First-principles data

| Formula | System | Theory | Remark | one-third of the trace of the ¹⁷O hyperfine tensor [MHz] | ¹⁷O hyperfine tensor eigenvalue closest to zero [MHz] | Principal ¹⁷O HFCC (middle in magnitude) [MHz] | Oxygen-17 principal hyperfine parameter A of largest magnitude [MHz] |
|---|---|---|---|---|---|---|---|
| low-density a-InGaZnO₄ (ρ = 4.75 g/cm³) | O atom (neighbours Ga at 1.86 Å (which has 4 O), Ga at 1.87 Å (3 O), Ga at 1.94 Å (4 O); 3.0 Å from the defect) at an O vacancy holding two H (charge +1; as H2; the missing O was bonded to 1 Ga and 2 Zn; nearest metals Ga at 1.8 Å, Zn at 2.6 Å, Zn at 2.8 Å, In at 3.1 Å and Ga at 3.7 Å) | r2SCAN meta-GGA | not checked against measurements; a learned potential made the glass; the structure isn't a minimum in HSE06; this form is never the stable one in HSE06 | -44.9 | -33.2 | -33.5 | -68.0 |